Sr₃Ca₂SnS₆ (P1, #1) by DFT (r2SCAN) → magnetic moment 0.00 μ_B/atom
BaPd₁₂B₄ (Im3̄, #204) by DFT (r2SCAN) → magnetic moment 0.00 μ_B/atom
Se₅S (C2/c, #15) by rev-vdW-DF2 → magnetic moment 0.00 μ_B/atom
LiOs₂Be₇Si₂ (P3m1, #156) by DFT (PBEsol) → magnetic moment 0.00 μ_B/atom